First-principles data

1. MeOH adsorbed on bare Ge(100), with buckled dimers (p(2×2)), coverage 0.78 per nm², intact: r2SCAN+rVV10 (remark: this method missed its lab check) adsorption energy, negative when adsorption is favourable -0.89 eV
2. SiH<sub>2</sub> on clean α-Al<sub>2</sub>O<sub>3</sub>(0001), coverage 0.73 per nm², intact: HSE06-D3//r2SCAN+rVV10 (remark: not checked against measurements; at best metastable, as a reacted form is lower in r2SCAN+rVV10) adsorption energy, negative when adsorption is favourable -2.51 eV
3. SiCl<sub>4</sub> adsorbed on GaN(0001) with 3/4 ML Cl (three Cl per four top Ga atoms), coverage 0.95 per nm², intact: rev-vdW-DF2//r2SCAN+rVV10 (remark: not checked against measurements; the slab has an unscreened polarization field; a bond of the surface opens) adsorption energy, negative when adsorption is favourable -0.31 eV
4. MeSO3H adsorbed on α-cristobalite SiO2(101) with 4.9 single silanols per nm², coverage 0.61 per nm², intact: rev-vdW-DF2//r2SCAN+rVV10 (remark: the same calculation in r2SCAN+rVV10 missed its lab check) adsorption energy, negative when adsorption is favourable -0.92 eV
5. adsorbed MoCl<sub>5</sub> on clean anatase-TiO<sub>2</sub>(101), coverage 0.86 per nm², intact: RPBE-D3//r2SCAN+rVV10 (remark: not checked against measurements) adsorption energy, negative when adsorption is favourable -1.76 eV
6. adsorbed W(CO)<sub>6</sub> on Si(111):H with every surface Si site bearing one H, coverage 0.87 per nm², intact: RPBE-D3//r2SCAN+rVV10 (remark: not checked against measurements) adsorption energy, negative when adsorption is favourable -0.33 eV
7. SiH<sub>4</sub> on Ru(0001) with 7.9 preadsorbed O atoms per nm², 1.02 nm² cell: optB88-vdW//rev-vdW-DF2 (remark: the same calculation in rev-vdW-DF2 missed its lab check on clean surfaces; it may split as it lands) surface binding energy of the adsorbate, E<sub>b</sub> (negative if bound) -1.54 eV
8. OH adsorbed on bare AlN(10-10), coverage 1.08 per nm², intact: RPBE-D3//r2SCAN+rVV10 (remark: not checked against measurements) adsorption energy, negative when adsorption is favourable -3.26 eV
9. MoO2F adsorbed on Mo(321): RPBE//rev-vdW-DF2 (remark: the same calculation in rev-vdW-DF2 missed its lab check) surface binding energy of the adsorbate, E<sub>b</sub> (negative if bound) -4.69 eV, formation energy taking Mo(s), HF(g), H<sub>2</sub>O(g) and H<sub>2</sub>(g) as the reference states -3.32 eV
10. EtSH adsorbed on bare β-Si3N4(0001), coverage 0.67 per nm², intact: RPA+rSE@PBEsol//r2SCAN+rVV10 (remark: not checked against measurements; the surface is metastable, as it has a lower form; at best metastable, as a reacted form is lower in r2SCAN+rVV10) adsorption energy, negative when adsorption is favourable -1.86 eV
11. InMe3 adsorbed on bare monoclinic HfO2(-111), coverage 0.76 per nm², intact: ωB97M-V//r2SCAN+rVV10 (remark: not checked against measurements) adsorption energy, negative when adsorption is favourable -1.61 eV
12. TiCl<sub>4</sub> on the P-dimer-terminated InP(100)-(2×2) surface with one H on each dimer, coverage 0.72 per nm², intact: HSE06-D3//r2SCAN+rVV10 (remark: not checked against measurements) adsorption energy, negative when adsorption is favourable -1.37 eV
13. AlMe3 adsorbed on a free monolayer of WSe2, coverage 0.66 per nm², intact: rev-vdW-DF2//r2SCAN+rVV10 (remark: not checked against measurements; counts from the monomer, though the vapour can be largely dimers) adsorption energy, negative when adsorption is favourable -0.49 eV
14. Ti(OiPr)4 adsorbed on amorphous InGaZnO4 with 6.9 OH per nm², coverage 0.43 per nm², intact: HSE06-D3//r2SCAN+rVV10 (remark: not checked against measurements; partly dissociated, with a bond stretched by over 18%; one small patch, and a learned potential made the glass; the surface is metastable, as it has a lower form; a bond of the surface opens) adsorption energy, negative when adsorption is favourable -2.60 eV
15. tBuOH adsorbed on bare NiSi(010), in the setting Pnma, whose b is the shortest axis, coverage 0.89 per nm², intact: rev-vdW-DF2 (remark: not checked against measurements; the thin slab distorts; the surface is metastable, as it has a lower form) adsorption energy, negative when adsorption is favourable -1.10 eV
16. SiCl<sub>4</sub> adsorbate on TiN(111) with a mixed O/O-H termination (2:1) that completely fills the next-layer N sites, coverage 1.08 per nm², intact: RPA@PBEsol//r2SCAN+rVV10 (remark: not checked against measurements; an idealized termination) adsorption energy, negative when adsorption is favourable -0.44 eV
17. H<sub>2</sub> on Ir(111) with 23.3 preadsorbed B atoms per nm², 1.03 nm² cell: optB88-vdW//rev-vdW-DF2 (remark: the same calculation in rev-vdW-DF2 missed its lab check on clean surfaces; the search may have missed a lower arrangement of the layer) surface binding energy of the adsorbate, E<sub>b</sub> (negative if bound) -0.11 eV, adsorption energy penalty vs. the clean surface (positive = weaker binding) -0.05 eV
18. tricarbonyl(1,3-cyclohexadiene)ruthenium adsorbed on bare RuO2(110), coverage 0.85 per nm², intact: r2SCAN+rVV10 (remark: this method missed its lab check; partly dissociated, with a bond stretched by over 18%; the slab's magnetism is unchecked; the slab's magnetism is probably much exaggerated) adsorption energy, negative when adsorption is favourable -2.24 eV
19. HF on Rh(111) with 11.9 preadsorbed O atoms per nm², 1.01 nm² cell: r2SCAN+rVV10//rev-vdW-DF2 (remark: the same calculation in rev-vdW-DF2 missed its lab check on clean surfaces; the slab's lower magnetic state isn't used) surface binding energy of the adsorbate, E<sub>b</sub> (negative if bound) -0.28 eV, adsorption energy penalty vs. the clean surface (positive = weaker binding) -0.03 eV
20. adsorbed H<sub>2</sub>O on the Ni-terminated (100) surface of δ-Ni<sub>2</sub>Si (axis convention b < a < c): r2SCAN+rVV10//rev-vdW-DF2 (remark: the same calculation in rev-vdW-DF2 missed its lab check) surface binding energy of the adsorbate, E<sub>b</sub> (negative if bound) -0.81 eV
21. HCOOH on clean MgO(100), coverage 0.71 per nm², intact: HSE06-D3//r2SCAN+rVV10 (remark: at best metastable, as a reacted form is lower in r2SCAN+rVV10) adsorption energy, negative when adsorption is favourable -0.67 eV
22. CH<sub>3</sub>CH<sub>2</sub>CH<sub>3</sub> adsorbed on the Hf/N-terminated HfN(100) surface: RPBE//rev-vdW-DF2 (remark: the same calculation in rev-vdW-DF2 missed its lab check; the program warned about an electronic state) surface binding energy of the adsorbate, E<sub>b</sub> (negative if bound) 0.30 eV, E<sub>form</sub> using CH<sub>4</sub> gas and H<sub>2</sub> gas as references 1.90 eV
23. SiMe3(NHSiMe3) adsorbed on bare monoclinic ZrO2(-111), coverage 0.75 per nm², intact: rev-vdW-DF2//r2SCAN+rVV10 (remark: not checked against measurements; at best metastable, as a reacted form is lower in r2SCAN+rVV10) adsorption energy, negative when adsorption is favourable -1.10 eV
24. SiH(NMe2)3 adsorbed on hydroxylated bixbyite Y2O3(111), with 3.1 bridging OH per nm², coverage 0.52 per nm², intact: RPBE-D3//r2SCAN+rVV10 (remark: not checked against measurements) adsorption energy, negative when adsorption is favourable -0.91 eV
25. SiMe3Cl adsorbed on bare Ta(110), coverage 0.81 per nm², intact: r2SCAN+rVV10 (remark: this method missed its lab check; at best metastable, as a reacted form is lower in r2SCAN+rVV10) adsorption energy, negative when adsorption is favourable -0.91 eV
26. SiH4 adsorbed on 4H-SiC(000-1), with one H on each top C atom, coverage 1.02 per nm², intact: HSE06-D3//r2SCAN+rVV10 (remark: not checked against measurements) adsorption energy, negative when adsorption is favourable -0.25 eV
27. InMe3 adsorbed on fluorinated bixbyite In2O3(111), with 10.1 F per nm², coverage 0.56 per nm², intact: RPBE-D3//r2SCAN+rVV10 (remark: not checked against measurements; partly dissociated, with a bond stretched by over 18%; the gap nearly closes, so it's sensitive to the cell and method; one of several forms of this termination; at best metastable, as a reacted form is lower in r2SCAN+rVV10) adsorption energy, negative when adsorption is favourable -1.20 eV
28. H<sub>2</sub>O on clean TiC(100), coverage 0.82 per nm², intact: RPBE (remark: the same calculation in r2SCAN+rVV10 missed its lab check) adsorption energy, negative when adsorption is favourable -0.25 eV
29. SiI3OCH3 adsorbed on Si-terminated NbSi2(10-12): rev-vdW-DF2 (remark: this method missed its lab check) surface binding energy of the adsorbate, E<sub>b</sub> (negative if bound) -0.82 eV, E<sub>f</sub> vs. CH<sub>4</sub>(g), H<sub>2</sub>O(g), SiH<sub>4</sub>(g), HI(g) and H<sub>2</sub>(g) -2.58 eV
30. SiClF<sub>3</sub> on Si-terminated MnP-type RhSi(011), axes b < a < c: optB88-vdW//rev-vdW-DF2 (remark: the same calculation in rev-vdW-DF2 missed its lab check) surface binding energy of the adsorbate, E<sub>b</sub> (negative if bound) -0.40 eV, E<sub>f</sub> (vs. HF(g), SiH<sub>4</sub>(g), HCl(g), H<sub>2</sub>(g)) -5.22 eV
31. C<sub>2</sub>H<sub>4</sub> adsorbed on the Si-terminated NiSi<sub>2</sub>(111) surface: r2SCAN+rVV10//rev-vdW-DF2 (remark: the same calculation in rev-vdW-DF2 missed its lab check) surface binding energy of the adsorbate, E<sub>b</sub> (negative if bound) -1.31 eV, E<sub>form</sub> using CH<sub>4</sub> gas and H<sub>2</sub> gas as references 1.30 eV
32. O3 adsorbed on bare Cu2O(111), coverage 0.81 per nm², intact: RPBE-D3//r2SCAN+rVV10 (remark: the gap nearly closes, so it's sensitive to the cell and method; distant slab atoms move, so it may depend on the cell's size; the surface is metastable, as it has a lower form) adsorption energy, negative when adsorption is favourable -1.68 eV